Computed values

Compound	Symmetry	Functional	Result
AgCaCl5Hg	C2/c, no. 15	r2SCAN+rVV10	average partial charge on silver by Bader partitioning 0.61 e; average partial charge on calcium by Bader partitioning 1.60 e; average partial charge on mercury by Bader partitioning 0.91 e; average partial charge on chlorine by Bader partitioning -0.62 e
Ba2NNi2Sn2	C2/m, no. 12	DFT (r2SCAN)	average partial charge on barium by Bader partitioning 1.28 e; average partial charge on nickel by Bader partitioning -0.26 e; average partial charge on tin by Bader partitioning -0.35 e; average partial charge on nitrogen by Bader partitioning -1.33 e
C8H14MgN4O8	P21/c	r2SCAN+rVV10	average partial charge on magnesium by Bader partitioning 1.78 e; average partial charge on carbon by Bader partitioning 0.94 e; average partial charge on oxygen by Bader partitioning -1.31 e; average partial charge on nitrogen by Bader partitioning -1.34 e; average partial charge on hydrogen by Bader partitioning 0.47 e
AuPdPtZn3Zr3	P-6, no. 174	DFT (r2SCAN)	average partial charge on zirconium by Bader partitioning 1.70 e; average partial charge on palladium by Bader partitioning -1.60 e; average partial charge on platinum by Bader partitioning -1.98 e; average partial charge on gold by Bader partitioning -1.35 e; average partial charge on zinc by Bader partitioning -0.06 e
O10Sr4Ta3	I4/mmm, no. 139	DFT (r2SCAN)	average partial charge on strontium by Bader partitioning 1.60 e; average partial charge on tantalum by Bader partitioning 2.59 e; average partial charge on oxygen by Bader partitioning -1.42 e
CoFeO12V4	P1, no. 1	r2SCAN+U	average partial charge on cobalt by Bader partitioning 1.52 e; average partial charge on iron by Bader partitioning 1.60 e; average partial charge on vanadium by Bader partitioning 2.31 e; average partial charge on oxygen by Bader partitioning -1.03 e
Ag2BBaS4	I-42m, no. 121	DFT (r2SCAN)	average partial charge on silver by Bader partitioning 0.43 e; average partial charge on barium by Bader partitioning 1.48 e; average partial charge on boron by Bader partitioning 1.65 e; average partial charge on sulfur by Bader partitioning -1.00 e
C2H14Mn2N2O10P2	P1	r2SCAN+U+rVV10	average partial charge on nitrogen by Bader partitioning -1.20 e; average partial charge on hydrogen by Bader partitioning 0.42 e; average partial charge on manganese by Bader partitioning 1.59 e; average partial charge on carbon by Bader partitioning 0.31 e; average partial charge on phosphorus by Bader partitioning 3.86 e; average partial charge on oxygen by Bader partitioning -1.50 e
CoPt2Rh	P4mm, no. 99	DFT (r2SCAN)	average partial charge on cobalt by Bader partitioning 0.52 e; average partial charge on rhodium by Bader partitioning -0.07 e; average partial charge on platinum by Bader partitioning -0.22 e
SrGa4Al3	P4/mmm	DFT (r2SCAN)	average partial charge on strontium by Bader partitioning 1.39 e; average partial charge on gallium by Bader partitioning -0.89 e; average partial charge on aluminum by Bader partitioning 0.72 e
Rh3SbZn3	R-3m, no. 166	DFT (r2SCAN)	average partial charge on rhodium by Bader partitioning -0.61 e; average partial charge on zinc by Bader partitioning 0.47 e; average partial charge on antimony by Bader partitioning 0.41 e
Br8Pu2Rb3	C2/m, no. 12	r2SCAN+U	average partial charge on rubidium by Bader partitioning 0.85 e; average partial charge on plutonium by Bader partitioning 1.76 e; average partial charge on bromine by Bader partitioning -0.76 e
orthorhombic CsPbBr3	Pnma	r2SCAN+rVV10	average partial charge on cesium by Bader partitioning 0.86 e; average partial charge on lead by Bader partitioning 1.20 e; average partial charge on bromine by Bader partitioning -0.69 e
AlNb4Sb2	I4/mcm, no. 140	DFT (r2SCAN)	average partial charge on niobium by Bader partitioning 0.50 e; average partial charge on antimony by Bader partitioning -0.94 e
MnRh3Sb4Sr2	P-4m2, no. 115	DFT (r2SCAN)	average partial charge on strontium by Bader partitioning 1.41 e; average partial charge on manganese by Bader partitioning 0.61 e; average partial charge on rhodium by Bader partitioning -0.84 e; average partial charge on antimony by Bader partitioning -0.23 e
PPd6	P21/c, no. 14	DFT (r2SCAN)	average partial charge on palladium by Bader partitioning -0.06 e; average partial charge on phosphorus by Bader partitioning 0.35 e